| formula | symmetry | system | theory | result |
|---|---|---|---|---|
| W2MoRu | Fm-3m, cubic | - | DFT-HSE06 | K0 321 GPa |
| Y2SiMoO8 | I-4, tetragonal | +2.4% (001) biaxial strain, out-of-plane dimension fixed | r2SCAN+D3(BJ)-ATM | εs 16 |